Rh-Pt-Cu compound RhPtCu2 (C2/m)
functional: r²SCAN
mean Bader charge (Rh): -0.09 e
mean Bader charge (Pt): -0.45 e
mean Bader charge (Cu): 0.27 e

diiron phosphide (Fe2P) (P-62m)
functional: r²SCAN
remark: metallic, and in good metals electrons carry most of the heat
bulk over shear modulus: 1.93
longitudinal sound speed: 7.28 km/s
transverse sound speed: 4.03 km/s
mean sound speed: 4.49 km/s
Debye temperature: 602 K
minimum lattice thermal conductivity: 1.7 W/(m K)

K5NbO4Cl2 (Amm2)
functional: r²SCAN
r2SCAN gap without the coupling: 4.58 eV

Hf-Ir-Pd-Al compound HfIrPdAl (F-43m)
functional: r²SCAN
formation energy: -0.94 eV per atom

Ba6Te2Se3S (C2/m)
functional: HSE06
computed band gap: 2.45 eV

Y2Ni2B2CN (P4mm)
functional: r²SCAN
resistivity times mean free path along worst axis: 15.6 ×10⁻¹⁶ Ω m²

LaAg6Sn6 (Immm)
functional: r²SCAN
electrons per atom (filled shells, Sn 5s): 1.6
band centre from the Fermi level (filled shells, Sn 5s): -7.33 eV
electrons per atom (filled shells, Sn 5p): 2.8
band centre from the Fermi level (filled shells, Sn 5p): -3.19 eV

scandium palladium antimonide ScPd4Sb (C2/m)
functional: HSE06
computed band gap: 0.00 eV

Ti-V-Mn compound TiVMn2 (P4/mmm)
functional: r²SCAN
states at the Fermi level: 0.65 per eV per atom

Mg-Hf-Rh compound MgHf2Rh3 (P4/mmm)
functional: r²SCAN
volume: 16.6 Å³ per atom

thallium palladium protactinium selenide TlPdPaSe3 (Cmcm)
functional: r2SCAN+rVV10
electrons per atom (filled shells, Tl 6s): 1.9
band centre from the valence band top (filled shells, Tl 6s): -4.89 eV
electrons per atom (filled shells, Tl 6p): 0.9
electrons per atom (filled shells, Pd 4d): 9.2
band centre from the valence band top (filled shells, Pd 4d): -2.41 eV
electrons per atom (filled shells, Pa 6d): 2.8

niobium iridium silicide NbIrSi (Pnma)
functional: r²SCAN
states at the Fermi level per eV per atom of its element (Nb 4d): 0.33
states at the Fermi level per eV per atom of its element (Ir 5d): 0.18
states at the Fermi level per eV per atom of its element (Si 3p): 0.038

yttrium tin germanide Y5Sn2Ge2 (Cmce)
functional: r²SCAN
formation energy: -0.93 eV per atom

Pb2BiSbO8 (Cmmm)
functional: r2SCAN shifted to the HSE06 gap
refractive index at 589 nm (along a): 2.38
refractive index at 589 nm (along b): 1.10
refractive index at 589 nm (along c): 3.06

Li3Mg5PbBi3 (R3m)
functional: r2SCAN+rVV10
electrons per atom (filled shells, Bi 6p): 4.9
band centre from the valence band top (filled shells, Bi 6p): -2.51 eV

cesium lithium gadolinium iodide Cs2LiGdI6 (Fm-3m)
functional: r2SCAN+rVV10
electron density of states mass: 27 m_e
effective density of conduction states at 300 K: 3.5e+21 per cm³
distance to the next conduction band of its spin: 0.04 eV
distance to the conduction bottom of the other spin: 0.68 eV
hole mass: 1.2 m_e
hole density of states mass: 4.4 m_e

MgCdIn2Cl6 (P4mm)
functional: r2SCAN+rVV10
distance to the next valence band: 0.00 eV

V6Cr5Ga (Immm)
functional: r²SCAN
states at the Fermi level: 0.89 per eV per atom

lanthanum palladium germanide LaPd3Ge2 (P63/mmc)
functional: r²SCAN
electrons per atom (filled shells, La 5d): 2.1
band centre from the Fermi level (filled shells, La 5d): -2.40 eV
electrons per atom (filled shells, La 4f): 0.2
band centre from the Fermi level (filled shells, La 4f): -1.88 eV
electrons per atom (filled shells, Pd 4d): 9.2
band centre from the Fermi level (filled shells, Pd 4d): -3.36 eV

Ca-Ag-Sn compound Ca3AgSn (Cmcm)
functional: r²SCAN
formation energy: -0.47 eV per atom

calcium lanthanum tin oxide CaLa2SnO (P4/mmm)
functional: r2SCAN+rVV10
mean Bader basin volume (Ca): 14.7 Å³
mean Bader basin volume (La): 25.0 Å³
mean Bader basin volume (Sn): 45.2 Å³
mean Bader basin volume (O): 13.4 Å³

Cu3SnP7 (P21/m)
functional: r²SCAN
distance to the next valence band: 0.24 eV

scandium hafnium niobium carbide ScHf2NbC4 (P2/m)
functional: r²SCAN
elastic constant (C44): 187 GPa
elastic constant (C55): 191 GPa
elastic constant (C66): 183 GPa
elastic constant (C15): -15.6 GPa
elastic constant (C25): 11.6 GPa
elastic constant (C35): -2.7 GPa

yttrium nickel germanide Y2Ni3Ge4 (Cmce)
functional: r²SCAN
nearest neighbours (Ni–Ge): 2.39 Å
nearest neighbours (Y–Ge): 2.94 Å